First-principles data

formula & symmetry & system & theory & remark & result \\
\hline
the gas-phase protolysis Ir(C2H4)2Cp + HI → Ir(C2H4)2I + CpH & - & - & ωB97X-D3(BJ) & - & activation entropy at 298 K and 1 bar relative to the separated reactants on the singlet surface -158.5 J/(mol K); ZPVE term in the enthalpy barrier for the singlet channel with respect to infinitely separated reactants 11.7 kJ mol⁻¹ \\
hexagonal HfRuP & - & - & hybrid DFT (HSE06) & not checked against measurements; the lattice has imaginary phonons at 295 K in one or more functionals & Sharvin conductance per unit area through the (0001) plane 0.527 ×10¹⁵ S/m²; Sharvin conductance per unit area through the (10$\bar{1}$0) plane 0.285 ×10¹⁵ S/m²; Sharvin conductance per unit area through the (11$\bar{2}$0) plane 0.285 ×10¹⁵ S/m²; Sharvin conductance per unit area through the (10$\bar{1}$1) plane 0.474 ×10¹⁵ S/m²; ⟨G/A⟩ in the ballistic limit, averaged over all plane normals 0.388 ×10¹⁵ S/m² \\
heavily doped Ge (Fd-3m) with Sn substituting for 0.781% of the host atoms (3.4×10²⁰ cm⁻³) & - & periodic neutral impurities, r2SCAN lattice of the undoped host, spin-orbit coupling neglected, conduction band minimum taken at the L point & HSE06 on r²SCAN geometries & not checked against measurements & E$_{c}$(Γ) − E$_{CBM}$ in the undoped host -0.041 eV; change with doping in the energy of the zone-centre valley relative to the conduction band edge 0.007 eV; Δ-valley energy at 0.81 Γ–X relative to the CBM (undoped) 0.322 eV; doped-minus-undoped energy of the conduction valley at fraction 0.81 along Γ–X, each referenced to its own band edge -0.008 eV \\
low-density a-InGaZnO$_{4}$ (ρ = 4.75 g/cm³) & - & O atom (bonded to 1 In, 1 Ga and 1 Zn; 3.49 Å from the defect) at interstitial H (charge +1; as a hydroxyl; nearest metals Ga at 2.6 Å, In at 2.8 Å, Ga at 2.9 Å, Zn at 3.0 Å and Zn at 3.4 Å) & DFT (r2SCAN) & not checked against measurements; a learned potential made the glass; without the cell's charged background, about 0.2 eV higher per unit of positive charge; with the core hole its sign may differ & initial-state chemical shift of the O 1s binding energy from its mean in the defect-free film 0.04 eV; initial-state oxygen 1s core-electron binding energy minus that of the same atom without the defect 0.20 eV \\
pristine (0001) facet of Ru & - & ordered monolayer of the thiol C10H5F17S (R-SH → RS* + ½ H2, R = 1H,1H,2H,2H-perfluorodecyl), molecular coverage 2.65 nm⁻², 1 per periodic cell & rev-vdW-DF2 & this kind of calculation missed its lab check; such tilts were far too large & angle between the chain axis and the surface normal 51 deg \\
α-cristobalite SiO$_{2}$(101) with 4.9 Q3 silanols (single Si-OH) per nm² & - & reaction O-H* + Hf(NEt2)4 → O-Hf(NEt2)3* + HNEt2 (first ligand exchange), periodic surface cell, 1.63 nm² & ωB97M-V//r²SCAN+rVV10 & not checked against measurements & reactant adsorption energy (negative if bound) -1.24 eV; reaction energy for the lowest-energy site found, between separated reactants and separated products -2.21 eV; energy of the adsorbed products relative to the separated reactants, before desorption -2.47 eV \\
a-In–Ga–Zn–O with cation ratio In:Ga:Zn = 3:1:2 & - & O atom (neighbours Zn at 1.94 Å (which has 3 O), Zn at 1.97 Å (4 O), Zn at 1.99 Å (4 O), Zn at 2.00 Å (4 O); 3.18 Å from the defect) at an O vacancy (charge 0; the missing O was bonded to 1 In, 1 Ga and 2 Zn; nearest metals Ga at 1.8 Å, Zn at 1.9 Å, Zn at 2.4 Å, In at 2.5 Å and In at 3.4 Å) & LAK with a full core hole on r²SCAN geometries & such values missed their lab check; a learned potential made the glass & O K-edge XAS onset shift vs. the same atom in the defect-free structure -0.52 eV; centre-of-gravity shift of the O K-edge absorption spectrum with respect to the same atom in the defect-free cell 0.05 eV \\
substrate-free Hf$_{0.5}$Zr$_{0.5}$O$_{2}$ film 12 cation layers thick, cut parallel to the (210) plane of the antipolar Pbca crystal & - & Miller indices referred to a 10.0 × 5.2 × 5.1 Å cell, alternating Hf and Zr planes, clean surface & r²SCAN+rVV10 & the same calculation in HSE06 missed its lab check; the k-mesh can miss a band edge & bulk-based ionization potential (IP) of the surface with higher E$_{vac}$ 6.42 eV; bulk-referenced IP of the surface with the lower vacuum energy 6.23 eV \\
pseudomorphic Ag/Pd(100) & - & - & rev-vdW-DF2 & the same calculation in r2SCAN+rVV10 missed its lab check on wetting & differential formation energy per atom of monolayer 3 (reference: unstrained bulk metal) 0.02 eV \\
the transition state of the gas-phase protolysis TaF5 + HN(CH3)2 → Ta(N(CH3)2)F4 + HF & - & singlet path & ωB97X-D3(BJ) & - & length of the Ta-F bond being cleaved 2.43 angstrom; Ta-F Mayer bond order (breaking bond) 0.20; length of the H-N bond being cleaved 2.67 angstrom; H-N Mayer bond order (breaking bond) 0.00; Ta···N separation in the nascent bond 1.99 angstrom; Mayer bond order of the forming Ta-N bond 1.16 \\
single-atom F adsorbate on the mixed Al+Co termination of CoAl(110) & - & - & detailed balance with unit sticking on optB88-vdW//rev-vdW-DF2 & the same calculation in rev-vdW-DF2 missed its lab check on binding energies & base-10 logarithm of the desorption rate constant in s⁻¹ at 200 °C -35.8; base-10 logarithm of the desorption rate constant in s⁻¹ at 300 °C -27.1; base-10 logarithm of the desorption rate constant in s⁻¹ at 400 °C -20.9 \\
wurtzite GaN & P63mc & vacancy of Ga, charge -1, spin 1, about Cs symmetry, nucleus: N with 3 Ga at 1.86 to 1.87 Å, 3.48 Å from the atom with the most spin, mean of 2 alike & DD-PBE0 on HSE06 geometries & - & ¹⁴N Fermi contact hyperfine constant 4.06 MHz; dipolar hyperfine coupling T of ¹⁴N (A∥ = A$_{iso}$ + 2T) 2.00 MHz; ¹⁴N nuclear quadrupole coupling constant -1.76 MHz; spin-up minus spin-down electron count in the atom's Voronoi cell 0.082 electrons \\
an adlayer of CH3O on Al-terminated Al3Ti(110) & - & 1.4 nm² cell & r²SCAN+rVV10//rev-vdW-DF2 & not checked against measurements & integral formation energy per adsorbate at 0.7 nm⁻² coverage, vs. CH$_{4}$(g), H$_{2}$O(g) and H$_{2}$(g) -0.23 eV; integral formation energy per adsorbate at 2.9 nm⁻² coverage, vs. CH$_{4}$(g), H$_{2}$O(g) and H$_{2}$(g) -0.33 eV; integral formation energy per adsorbate at 4.3 nm⁻² coverage, vs. CH$_{4}$(g), H$_{2}$O(g) and H$_{2}$(g) -0.28 eV; integral formation energy per adsorbate at 5.7 nm⁻² coverage, vs. CH$_{4}$(g), H$_{2}$O(g) and H$_{2}$(g) -0.25 eV; integral formation energy per adsorbate at 7.1 nm⁻² coverage, vs. CH$_{4}$(g), H$_{2}$O(g) and H$_{2}$(g) -0.21 eV \\
rutile TiO$_{2}$ & P4$_{2}$/mnm, no. 136 & Nb replacing Ti & DD-RSH-CAM & a further charge may be stable; this method missed its lab check & highest stable charge state 1 e; lowest stable defect charge state 0.00 e \\
the gas-phase ion-pair formation e⁻ + C2F3Br → CF2CBr⁺ + F⁻ + e⁻ & - & parent molecule: bromotrifluoroethylene & CCSD(T)//ωB97X-D3(BJ) & not checked against measurements; a ground state's spin is unsure & thermodynamic energy threshold E$_{thr}$ at 0 K 10.88 eV \\
the reactant complex of the gas-phase ligand exchange WO2Cl2 + Zn(C2H5)2 → WO2(C2H5)Cl + Zn(C2H5)Cl & - & singlet & ωB97M-V//ωB97X-D3(BJ) & not checked against measurements & enthalpy relative to the separated reactants at 298 K -22.5 kJ mol⁻¹ \\
TaBr* on Si-terminated TaSi$_{2}$(10$\bar{1}$2) & - & - & rev-vdW-DF2 & - & net atoms-in-molecules (AIM) charge of the adsorbate 0.53 e; ΔΦ upon adsorption (1 adsorbate per 1.53 nm²) 0.09 eV; highest-frequency harmonic mode of the adsorbate 255 cm^-1 \\
a-InGaO (In:Ga = 3:1) & - & In atom (bonded to 6 O; 3.01 Å from the defect) at interstitial H (charge +1; as a hydroxyl; nearest metals In at 2.7 Å, In at 2.8 Å, In at 2.8 Å, In at 3.0 Å and In at 3.0 Å) & LAK on r²SCAN geometries & such values missed their lab check, which had only other elements; a learned potential made the glass; includes a lasting rearrangement of the glass & ¹¹⁵In C_Q -170 MHz \\
solid Rh(C12H21Si)(C2H4)2 (C12H21Si has SMILES Cc1c(C)c([Si](C)(C)C)[c-](C)c1C) & - & crystalline molecular solid, P$\bar{1}$ symmetry, primitive-cell Z = 2 & PBE0-D4//rev-vdW-DF2 & the same calculation in rev-vdW-DF2 missed its lab check on differences between like compounds & electronic sublimation energy (no vibrational corrections) 98.6 kJ mol⁻¹; ΔH$_{sub}$(298 K) estimated as ΔE$_{static}$ − 2RT 93.6 kJ mol⁻¹; dispersion component (D4) of the static energy of sublimation 114.9 kJ mol⁻¹ \\
AlN glass & - & one He atom, one cell's bottleneck, 4 Al/4 N ring, center 1.26 Å from nearest undisplaced glass atom, min. contact He–Al 2.00 Å & PBE0-D3(BJ) on r²SCAN+rVV10 geometries & not checked against measurements; a learned potential made the glass; bonds of the glass change & E$_{a}$ for permeation (highest transition state on the easiest route through the glass vs. the free gas) 2.52 eV; migration energy E$_{m}$ (deepest site to the peak of the lowest-barrier path across the glass) 2.30 eV \\
gas-phase dissociative ionization e⁻ + GeH2(OMe) → GeH(OMe) + H⁺ + 2 e⁻ & - & - & r²SCAN-D4//ωB97X-D3(BJ) & not checked against measurements & thermodynamic energy threshold E$_{thr}$ at 0 K 15.50 eV \\
hexagonal ReB$_{2}$ & - & r2SCAN-relaxed structure & r²SCAN + Boltzmann transport with a constant mean free path & this method missed its lab check; the mean Hall coefficient's sign depends on the scattering that is assumed; so anisotropic that a polycrystal's value can lie far from the mean & ordinary R$_{H}$ at 295 K (H ∥ a, low-field limit, negative if electron-like) 1.74 ×10⁻¹⁰ m³/C; ordinary weak-field Hall coefficient at 295 K with the field along the c axis (negative for electron-like carriers) -2.00 ×10⁻¹⁰ m³/C; direction-averaged ordinary low-field Hall coefficient R$_{H}$ at 295 K (negative for electrons) 0.492 ×10⁻¹⁰ m³/C \\
amorphous SiO2 with one OH group to six Si (modelled as Si36O75H6) & - & one H2O molecule, at one cell's bottleneck, in a ring of 7 Si and 7 O atoms, centred 2.25 Å from the nearest atom of the undisturbed glass, closest contact H to O 1.62 Å, at the transition state & r²SCAN+rVV10 & the glass is a bond-switching model; a lower path may be missing & maximum guest harmonic frequency in the frozen-host approximation 3590 cm^-1; guest harm. vib. freq. (2nd highest, glass fixed) 3550 cm^-1; 3rd highest harmonic frequency of the guest (host atoms fixed) 1630 cm^-1; 4th highest guest harmonic frequency in the frozen-host approximation 670 cm^-1; 5th highest guest harmonic frequency in the frozen-host approximation 610 cm^-1; 6th highest guest harmonic frequency in the frozen-host approximation 590 cm^-1 \\
TiN (100), bare & - & tetrakis(dimethylamido)zirconium adsorbed, 1.16 nm² periodic slab, gas held at 10 Pa & transition-state theory on optB88-vdW//r²SCAN+rVV10 & not checked against measurements & log10 of the equilibrium fractional coverage of the molecular (non-dissociated) precursor state at 250 °C, ignoring its reactions 0.0 \\